Crystal & Symmetry & Case & Functional & Remark & Result \\
\hline
Cr(O$_2$)F$_4$ & P$\bar{1}$, No. 2 & - & r²SCAN with spin–orbit coupling & - & orbital moment of Cr with magnetisation in the [0.16 −0.57 1] direction -0.054 μB \\
NiIrGaAl & P4mm, No. 99 & - & r2SCAN & - & iridium electric field gradient (V$_{zz}$) 2.16 ×10²¹ V/m²; EFG asymmetry (Ir) 0.00 \\
rutile SnO2 & P42/mnm & F on O's site & r²SCAN with HSE06 band edges & further charges may be stable & trap level E$_t$ − E$_v$ (+1/0) 2.81 eV \\
La$_2$CoNi$_3$ & R$\bar{3}$m, No. 166 & - & r²SCAN with spin–orbit coupling & - & m$_{orb}$(La) for M ∥ c 0.000 μB; m$_{orb}$(Ni) for M ∥ c 0.012 μB; m$_{orb}$(Co) for M ∥ c 0.064 μB; La orbital moment for magnetization along [120] -0.006 μB; Ni orbital moment for magnetization along [120] 0.015 μB; Co orbital moment for magnetization along [120] 0.068 μB \\
IO$_2$F & P2$_1$2$_1$2$_1$, No. 19 & - & r²SCAN+rVV10 & - & I RMS displacement per axis at 0 K 0.036 angstrom; O RMS displacement per axis at 0 K 0.064 angstrom; F RMS displacement per axis at 0 K 0.070 angstrom \\
Ba$_2$Nb$_2$O$_7$ & Cmc2$_1$, No. 36 & substitutional Ti impurity at the Nb site, Wyck. 4a, frac. coords. 0 0.44 0.99, most defect-favoring growth limit & r²SCAN with HSE06 band edges & further charges may be stable & E$_f$(q = +1, E$_F$ = E$_{VBM}$) 0.53 eV; E$_f$(q = -1, E$_F$ = E$_{VBM}$) 2.56 eV \\
RbNaBiF$_6$ & P$\bar{3}$1c, No. 163 & - & HSE06 & - & calculated min. direct gap 1.58 eV; calculated band gap including spin-orbit coupling 1.53 eV \\
Sb (0001) in contact with B-terminated TiB$_2$ (0001) & - & - & r²SCAN+rVV10 & - & W$_{ad}$ (capped at 2γ_metal) 0.43 J/m2 \\
MnZn$_5$ & P4/mmm, No. 123 & - & r²SCAN with spin–orbit coupling & - & m$_{orb}$(Mn) for M ∥ c 0.011 μB; orbital contribution to the Mn magnetic moment with spins oriented along the a axis 0.007 μB \\
NiAuSn6 & R-3 & 197Au Mössbauer spectrum & r2SCAN & - & quadrupole splitting (QS) at the Au site 0.50 mm/s; gold electric field gradient (V$_{zz}$) 4.72 ×10²¹ V/m²; EFG asymmetry (Au) 0.00 \\
ordered Ba$_{0.5}$Sr$_{1.5}$Zn & C2/m, No. 12 & - & r2SCAN & - & plasma energy 1.68 eV; rms band velocity at the Fermi level 2.63 ×10⁵ m/s; bulk resistivity × electron mean free path 58.5 ×10⁻¹⁶ Ω m²; lowest free-carrier plasma energy 0.83 eV; largest principal value of ω$_p$ 2.56 eV; resistivity–mean free path product along the best axis 30.2 ×10⁻¹⁶ Ω m² \\
SrOs$_2$P$_2$ & I4/mmm, No. 139 & - & r2SCAN & - & Os NQCC (absolute value) 485 MHz; highest NQR transition frequency for Os 242 MHz \\
NbV$_2$Al$_2$ & C2/m, No. 12 & - & r2SCAN & The state that began with all its spins parallel has lost its moments, and lies 3.5 meV per spin above this order in r2SCAN, which is far less than parallel spins do in the model. So its spins don't follow the model, and none of these values can be relied on & antiferromagnetic ordering temperature 113 K; fastest spin-wave speed 100 km s⁻¹; minimum spin-wave velocity 43 km s⁻¹ \\
Fe$_2$Ni$_7$ & P$\bar{3}$1m, No. 162 & - & r²SCAN with spin–orbit coupling & - & m$_{orb}$(Fe) for M ∥ c 0.058 μB; Fe orbital moment for magnetization along [1 $\bar{1}$ 0] 0.049 μB \\
Na$_3$NiF$_6$ & P2$_1$/c, No. 14 & - & r²SCAN+U & - & energy above hull (E$_{hull}$) 0.0 meV atom⁻¹ \\
CaTi$_2$O$_5$ & Pbam, No. 55 & substitutional Ni impurity at the Ti site, Wyckoff site 4h, x = 0.12, y = 0.64, z = 0.5 & r²SCAN with HSE06 band edges & further charges may be stable & trap level E$_t$ − E$_v$ (+4/+3) 0.22 eV; trap depth E$_c$ − E$_t$ (+4/+3) 4.07 eV \\
Ba$_2$VN$_3$ & Cmce, No. 64 & substitutional K impurity at the Ba site, 8f (0, 0.06, 0.15), growth conditions giving the lowest defect formation energy & r²SCAN with HSE06 band edges & - & formation energy with the Fermi level at midgap 0.36 eV \\
ZnRe2O8 & P-3m1 & holes & HSE06 with spin–orbit coupling & - & thermoelectric power (TEP) at 600 K with doping of 1e+18 per cubic centimetre 826 uV/K; thermoelectric power (TEP) at 600 K with doping of 1e+19 per cubic centimetre 628 uV/K; thermoelectric power (TEP) at 600 K with doping of 1e+20 per cubic centimetre 429 uV/K; thermoelectric power (TEP) at 600 K with doping of 1e+21 per cubic centimetre 232 uV/K \\
wurtzite-stannite Cu2HgGeS4 & Pmn21 & Cr on Cu's site & DD-RSH-CAM & - & trap level E$_t$ − E$_v$ (+1/0) 1.57 eV; trap depth E$_c$ − E$_t$ (+1/0) 0.02 eV \\
La$_4$As$_2$P & Cmcm, No. 63 & - & r²SCAN+rVV10 & - & arsenic electric field gradient (V$_{zz}$) 1.36 ×10²¹ V/m²; EFG asymmetry (As) 0.05; As NQCC (absolute value) 10.2 MHz; highest NQR transition frequency for As 5.10 MHz; phosphorus electric field gradient (V$_{zz}$) 3.37 ×10²¹ V/m²; EFG asymmetry (P) 0.41 \\
Ba$_2$Cu$_2$Si & R$\bar{3}$m, No. 166 & - & r²SCAN+rVV10 & - & density of states at the Fermi energy 0.29 per eV per atom \\
cubic PbSe (111) grown on rhombohedral Fe$_2$O$_3$ (0001) & - & - & r²SCAN+rVV10 with HSE06 band edges & this method missed its lab check & conduction-band offset (PbSe minus Fe$_2$O$_3$) -0.71 eV \\
amorphous Al1O1.09N0.27 on Ge & - & - & r2SCAN & a learned potential made the glass; this method failed its lab check & ρ (insulator) 2.942 g/cc; high-frequency dielectric constant of the insulator 2.980 \\
In (101) in contact with AlPO$_4$ (10$\bar{1}$2) & - & - & r²SCAN+rVV10 & - & separation between the metal and substrate slabs 2.55 angstrom \\